Calculated properties

| crystal | space group | system | theory | remark | top optical phonon [cm⁻¹] |
|---|---|---|---|---|---|
| Al2PTaO8 | Cmmm | - | PBEsol | doubtful: two programs disagree under PBEsol; without LO-TO splitting | 918 |
| Cu3CsS2 | C2/m | - | PBEsol | without LO-TO splitting | 326 |
| ordered GaP0.5Sb0.5 | Cm | - | PBEsol | without LO-TO splitting | 352 |
| TiTeSe2S2 | P-1 | fixed HfTeSe2S2 cell | rVV10 | without LO-TO splitting | 272 |
| SrCoO6Br | P312 | -1% uniaxial strain along [0001] | r²SCAN | without LO-TO splitting | 716 |
| LiSr2AsO | P4/mmm | - | WC | without LO-TO splitting | 347 |
| GeAsSe | Pnna | - | r2SCAN+D3(BJ) | without LO-TO splitting | 324 |
| AlSc2Y2N5 | R3m | under uniaxial strain of +2% in the [1-100] direction | PBEsol | without LO-TO splitting | 635 |